formula  symmetry  case  theory  remark  result
magnesium cadmium zinc selenide (Mg₃Cd₂Zn₃Se₈)  #35  neutral Mg vacancy (VMg) (site 2 of 2), 32-atom cell  mBJ  doubtful: the moment doesn't fit the electron count, so bands are partly filled on this k-mesh  net spin magnetisation per cell 0.601 Bohr magnetons; largest single-site spin moment (m_max) 0.093 Bohr magnetons
cesium cobalt chloride (CsCoCl₃)  #194  substitutional Ga on the Co site (GaCo), 1 in 6  DFT-PBE  -  net spin magnetisation per cell 14 Bohr magnetons; largest single-site spin moment (m_max) 2.471 Bohr magnetons
LiCrSSe  #160  neutral Li self-interstitial (Liᵢ), 28-atom cell  DFT-PBE  -  net spin magnetisation per cell 22 Bohr magnetons; largest single-site spin moment (m_max) 2.883 Bohr magnetons
β-ZrNI  -  neutral Zr vacancy (VZr), 24-atom cell  r2SCAN+D3(BJ)  doubtful  net spin magnetisation per cell 1.909 Bohr magnetons; largest single-site spin moment (m_max) 0.504 Bohr magnetons
MoVS₂Se₂  #187  substitutional Cl on the S site (Cl(S)), 12.5% Cl  PBE+D3(BJ)  -  net spin magnetisation per cell 0.006 Bohr magnetons; largest single-site spin moment (m_max) 0.001 Bohr magnetons
barium strontium fluoride (BaSr₃F₈)  #12  substitutional Sc on the Sr site (ScSr) (site 1 of 2), 16.7% Sc  DFT-r2SCAN  -  net spin magnetisation per cell 0.944 Bohr magnetons; largest single-site spin moment (m_max) 0.561 Bohr magnetons
SnGeSiN₄  #6  substitutional Al on the Sn site (AlSn) (site 1 of 2), 1 in 4  HSEsol  doubtful  net spin magnetisation per cell 1 Bohr magnetons
BiSbSeTe2  Cm  Br substituting for Te (site 1 of 4), 1 in 12  DFT (LDA)  doubtful  net spin magnetisation per cell 0.000 Bohr magnetons; largest single-site spin moment (m_max) 0.000 Bohr magnetons
magnesium zinc oxide (Mg₃ZnO₄)  #221  substitutional Cu on the Mg site (CuMg), 1 in 12  vdW-DF  -  net spin magnetisation per cell 1 Bohr magnetons; largest single-site spin moment (m_max) 0.583 Bohr magnetons
demicheleite-(Br) (BiSBr)  #62  substitutional Te on the Br site (TeBr), 25% Te  PBE+D3  -  net spin magnetisation per cell 0.999 Bohr magnetons; largest single-site spin moment (m_max) 0.486 Bohr magnetons
zirconium titanium oxide (ZrTi₃O₈)  #3  substitutional P on the O site (PO) (site 3 of 4), 1 in 16  DFT-r2SCAN  -  net spin magnetisation per cell 1 Bohr magnetons; largest single-site spin moment (m_max) 0.207 Bohr magnetons
Cd5HgSe2Te4  P3m1  Bi substituting for Se (site 2 of 2), 1 in 6  DFT-r2SCAN  doubtful  net spin magnetisation per cell 1 Bohr magnetons
calcite-type GaBO3  R-3c  Ge substituting for Ga, 1 in 8  DFT (LDA)  -  net spin magnetisation per cell 0.947 Bohr magnetons; largest single-site spin moment (m_max) 0.323 Bohr magnetons
W4Se7Te  P3m1  Sb substituting for Se (site 2 of 7), 1 in 21  PBE+D3(BJ)  doubtful  net spin magnetisation per cell 0.499 Bohr magnetons; largest single-site spin moment (m_max) 0.058 Bohr magnetons
LiBaP  P-62m  Se substituting for P (next to 6 Ba and 3 Li), 16.7% Se  DFT-PBEsol  doubtful  net spin magnetisation per cell 0.295 Bohr magnetons; largest single-site spin moment (m_max) 0.011 Bohr magnetons
zinc sulfide (ZnS)  #119  neutral Zn vacancy (VZn), under -1.2% of biaxial strain in the (001) plane, 32-atom cell  AM05  doubtful: the moment doesn't fit the electron count, so bands are partly filled on this k-mesh  net spin magnetisation per cell 0.874 Bohr magnetons; largest single-site spin moment (m_max) 0.085 Bohr magnetons